Simulation summary

Compound	Space group	System	Functional	Result
Ti$_{2}$ZrTaSi$_{4}$	Pm	-	DFT (PBE)	⟨d$_{NN}$⟩ (Ta site, 7-fold coordination) 2.711 Å
GeSi$_{2}$C$_{3}$	P3m1	lattice parameters set to PbSi$_{2}$C$_{3}$ values	DFT (PBEsol)	C$_{33}$ 298.9 GPa; C$_{44}$ 124.2 GPa